DFT results

BaCuGa3 [#107]
functional: DFT-LDA
density of states within about 0.4 eV of the Fermi level: 0.435 states/eV per atom

AlInB4N2Sb4 [#8]
functional: vdW-DF3-opt1
remark: doubtful: the average over energy may be far from the value at the Fermi level itself, and can even change the other way
density of states within about 0.4 eV of the Fermi level: 0.110 states/eV per atom

La4IrPdTe2 [#10], neutral V(Ir) defect, supercell size: 32 atoms
functional: r2SCAN+SOC
density of states within about 0.4 eV of the Fermi level: 0.689 states/eV per atom

Fe4Co4Ni5 [#87], neutral V(Fe) defect, supercell size: 26 atoms
functional: vdW-DF2
density of states within about 0.4 eV of the Fermi level: 1.028 states/eV per atom
spin polarisation near the Fermi level: -51.79 %
net spin moment of the cell: 36.92 μB
largest spin moment on one atom: 2.672 μB

Sc5Si2Te [Fmmm], P substituting for Te, 1 in 4
functional: r2SCAN+SOC
density of states within about 0.4 eV of the Fermi level: 1.149 states/eV per atom

L12 TiPt3
functional: r2SCAN+SOC
density of states within about 0.4 eV of the Fermi level: 0.658 states/eV per atom

Hf3Ta2Ga3 [#193], Si(Ga) defect, substituted fraction x = 1/12
functional: AM05
density of states within about 0.4 eV of the Fermi level: 0.515 states/eV per atom

Ca2RuIr3Si4 [#115]
functional: HSE06 hybrid DFT
density of states within about 0.4 eV of the Fermi level: 0.343 states/eV per atom

PtAgCu3 [I4mm]
functional: TM
density of states within about 0.4 eV of the Fermi level: 0.413 states/eV per atom

Ru2Co3NiAl6 [#47], Ge(Al) defect (next to 6 Al, 4 Co, 2 Ni and 2 Ru), substituted fraction x = 1/12
functional: r2SCAN meta-GGA
density of states within about 0.4 eV of the Fermi level: 0.368 states/eV per atom

La7Ni16 [#42]
functional: DFT (PBEsol)
density of states within about 0.4 eV of the Fermi level: 0.637 states/eV per atom

paramelaconite (Cu4O3), Ge(O) defect (site 2 of 2), x_Ge = 8.33%
functional: r2SCAN meta-GGA
density of states within about 0.4 eV of the Fermi level: 0.203 states/eV per atom
spin polarisation near the Fermi level: -30.35 %
net spin moment of the cell: 5.969 μB
largest spin moment on one atom: 0.621 μB